First-principles data

Crystal; Space group; Functional; Remark; Transverse acoustic velocity v_T in polycrystalline form [km/s]; Elastic Debye temperature θ_D [K]
Cd4Fe5Mn; P4/mmm, No. 123; PBEsol; doubtful; 2.648; 364.3